NaCl-type AlN with 16.7% Mg and 16.7% Hf substitution on the cation sublattice, unstressed, disorder represented by a single Al$_{32}$Mg$_{8}$Hf$_{8}$N$_{48}$ quasirandom cell / r2SCAN+rVV10 (remark: not checked against measurements) / a lattice parameter: 4.195 Å
zincblende silicon carbide, Si$_{i}$ defect, 3C polytype, charge +1, spin 1/2, about Cs symmetry, nucleus: Si with 3 C at 1.77 to 1.98 Å and 4 Si at 2.14 to 2.39 Å, part of the defect, 2.14 Å from the atom with the most spin / r2SCAN on HSE06 geometries (remark: this charge is never the stable one; the state is in doubt; the isotropic part lacks core polarization) / isotropic hyperfine interaction with the ²⁹Si nucleus: -19.0 MHz / b(²⁹Si) (A∥ = a + 2b): -3.99 MHz
the reaction Ta(CH3CH(CH2)CH3)Cl4* + H* → TaCl4* + CH3CH(CH3)CH3* on Al-terminated Al3Ta(110) / harmonic transition-state theory on RPBE//rev-vdW-DF2 (remark: the program warned about an electronic state) / log10 of the reverse rate coefficient in s⁻¹ per surface site at 300 °C, for unit coverages of the reacting species: -6.3
(101) surface of α-cristobalite SiO$_{2}$ with a single-silanol density of 4.9 nm⁻², Hf atom (in C6H20GeHfN3O3; bonded to 3 N and O, and to O of the surface) of the adsorbed product of the step Ge-O-H* + Hf(NMe2)4 → Ge-O-Hf(NMe2)3* + HNMe2 (earlier: GeCl4 binds at O-H and loses Cl as HCl, then H2O replaces the grafted group's Cl with OH, releasing HCl (three times)), surface coverage 0.61 nm⁻² / PBEsol ΔSCF on r2SCAN+rVV10 geometries (remark: its lab check passed, but had no case like this; its calibration, in a metal, may not carry over; the product may have lower forms; less sure for a transition metal in a compound) / Hf 4f7/2 core-level binding energy (CLBE, from the surface's pre-adsorption vacuum level, aligned to one measured peak): 20.50 eV
solid Ga(acac)(Me)2, molecular crystal, sp. gr. P-1, Z(primitive) = 2, assumed isotypic with the In analogue / PBE0-D4//rev-vdW-DF2 (remark: the same calculation in rev-vdW-DF2 missed its lab check on differences between like compounds) / sublimation energy at 0 K without ZPE: 79.0 kJ/mol / heat of sublimation at 298 K: 73.2 kJ/mol / D4 dispersion correction to the static sublimation energy: 84.7 kJ/mol
a-HfO$_{2}$ (6.7 OH/nm²), reaction Hf(NMe2)4 → HfC8H24N4(H)* (in which the surface's O-H bond parts, with what it took from the surface in brackets; Hf(NMe2)4 = tetrakis(dimethylamido)hafnium), surface cell area 1.19 nm² / r2SCAN+rVV10 (remark: not checked against measurements; one patch of a glass that a learned potential made) / reaction energy before product desorption, relative to the separated reactants: -3.04 eV
reaction 8/3 CoAl(s) + Co(CO)4(g) → 4/3 Al2O3(s) + 11/3 Co(s) + 4 C(s) / RPBE//rev-vdW-DF2 (remark: this method missed its lab check, putting depositions too far uphill) / ΔE$_{rxn}$ (electronic): -9.56 eV / Δ$_{r}$G at 200 °C, p$_{i}$ = 1 bar for every gas: -7.69 eV / Δ$_{r}$G at 300 °C, p$_{i}$ = 1 bar for every gas: -7.32 eV / Δ$_{r}$G at 400 °C, p$_{i}$ = 1 bar for every gas: -6.94 eV
a-Si$_{3}$N$_{4}$ substrate with 4.3 NH$_{2}$ and 4.3 NH per nm² after the Mo(cht)(CO)$_{3}$ precursor has reacted to give surface-bound Mo(cht)(CO)$_{2}$ and free CO, reaction Mo(cht)(CO)2* + H2 → Mo(cht)(CO)2(H2) (which leaves the surface), lateral cell area 1.16 nm², under 10 Pa of gas / transition-state theory on HSE06-D3(BJ)//r2SCAN+rVV10 (remark: not checked against measurements; a lower path may exist; its edge-sharing tetrahedra may be unusually reactive; one patch of a glass that a learned potential made; the slab has a lower form) / log₁₀ of the net reaction rate per surface site (s⁻¹) at 150 °C, side reactions ignored: -8.4 / log₁₀ of the net reaction rate per surface site (s⁻¹) at 250 °C, side reactions ignored: -6.0 / log₁₀ of the net reaction rate per surface site (s⁻¹) at 350 °C, side reactions ignored: -4.4 / log₁₀ of the net reaction rate per surface site (s⁻¹) at 450 °C, side reactions ignored: -3.2